Computed values

Q: What does RPBE give for the (100) surface of Pt2GeSi (Pmn21) (7.3 Å film)?
A: The work function φ is 4.64 eV.

Q: What does revPBE give for a two-dimensional (2D) nanosheet of ReMoS₃Se (#6) (1L nanosheet) (remark: doubtful)?
A: The work function φ is 4.45 eV.

Task: estimate the PBE result for the (001) surface of TiB (Pnma) (4.5 Å film).
Answer: work function φ 3.84 eV

Q: What does PBE give for CrB-type ScSi (100) (7.9 Å thick film)?
A: The work function φ is 3.97 eV.